Simulation summary

crystal & symmetry & system & method & remark & workfunction [eV] \\
\hline
Ni3GeTe2 & P63/mmc, #194 & two-dimensional structure, 2L & DFT (LDA) & - & 4.51 \\
NbRhAl2 & - & (110) film, about 8 Å thick (on the ordered crystal's own axes), with Cu for the outermost Al & BLYP & - & 3.85 \\
ScHfN (11-20) & P3m1, #156 & t_film = 8.0 Å & r2SCAN+SOC & - & 3.26 \\
Mg3RhPt2 (10-10) & P-3m1, #164 & t_film = 3.8 Å & DFT (r2SCAN) & - & 3.49 \\
Ca4IrZn (001) & C2/c, #15 & t_film = 5.5 Å & DFT (r2SCAN) & - & 2.70 \\
Nb5WMo4 (101) & P4/mmm, #123 & t_film = 6.3 Å & DFT (r2SCAN) & - & 3.70 \\
Mg8Au3Bi2 (010) & Cmmm, #65 & t_film = 7.3 Å & WC & - & 4.00 \\
Sc2Au3In (10-10) & P-3m1, #164 & t_film = 4.1 Å & DFT (r2SCAN) & - & 3.75 \\
Be2Re & - & (10-10)-cut slab, slab thickness of about 11 Å & MS-PBEl & - & 4.49 \\
BaAu3Bi3 (0001) & P63/m, #176 & t_film = 4.8 Å & DFT-PBEsol & - & 2.83 \\
Ta2WB2 & - & (100) film, about 12 Å thick (on the ordered crystal's own axes), with Mo for the outermost Ta & TM & - & 4.61 \\
Ca3Bi2Sb (10-10) & P63/mcm, #193 & t_film = 14.3 Å & SCAN+rVV10 & doubtful & 3.91 \\
half-Heusler HfPtPb & F-43m & (110) surface, 11.3 Å film & TASK & - & 3.65 \\
Y3AgAl3Ge2 (10-10) & P-62m, #189 & t_film = 18.1 Å & BEEF-vdW & - & 3.13 \\
LaPdZnGa2 (100) & I-4m2, #119 & t_film = 6.5 Å & DFT (r2SCAN) & - & 3.66 \\
Ba2TaAs3 (100) & Cmcm, #63 & t_film = 19.2 Å & hybrid DFT (HSE06) & - & 2.03 \\